Calculated properties

Crystal  Symmetry  System  expt.  Method  Ionization potential [eV]
monoclinic zirconium germanate (ZrGeO4)  C2/m, no. 12  (100) face, 11.2 Å film  -  HSE06@PBE  8.1
monoclinic ordered HfS0.5Se1.5  Pm, no. 6  nanosheet, 2 layers  -  DFT (LDA)  5.9
orthorhombic LaSO  Cmce, no. 64  (110) face, 5.4 Å film  -  DFT (PBE)  3.8
orthorhombic ordered GeSe0.75Te0.25  Cmc2_1, no. 36  nanosheet, 1 layer  -  DFT (LDA)  4.7
monoclinic ordered Cd0.5Zn0.5Cl2  C2/m, no. 12  nanosheet, 2 layers  -  r2SCAN+D3(BJ)  8.2
γ-lithium aluminate  -  (001) face, 9.4 Å film  -  HSE06@PBE  7.7
Sn2SSe  -  sheet  -  DFT (PBEsol)  4.3
rhombohedral InBP2  R3m, no. 160  (11-20) face, 7.3 Å film  -  PBE+D3(BJ)  5.0
trigonal ordered MgS0.5Se0.5  P3m1, no. 156  (11-20) face, 8.3 Å film  -  DFT (PBE)  6.4
Hf3ZrS2Se4Te2  -  sheet  -  HSEsol  5.5
orthorhombic SrCu2O3  Pmmn, no. 59  (100) face, 7.9 Å film  -  PBE+D3  4.3
aluminum arsenide (AlAs)  -  thin film exposing the (110) face, about 12 Å thick, with P for the outermost As  -  DFT (LDA)  5.6
InCu3O2  R-3m  (0001) surface, 13.0 Å film  -  DFT (PBEsol)  4.3
wurtzite gallium arsenide  -  (11-20) face, 10.0 Å film  GaAs (F-43m): ionisation energy = 5.47 eV (vacuum-cleaved surface)  PBE+D4  5.1
titanium dioxide-B  -  (100) face, 11.7 Å film  TiO2 (anatase, I41/amd): ionisation energy = 7.3 eV (valence band maximum relative to vacuum)  hybrid DFT (HSE06)  8.6
trigonal K2NaCl3  P-3m1, no. 164  (11-20) face, 4.3 Å film  -  HSE06@PBE  7.2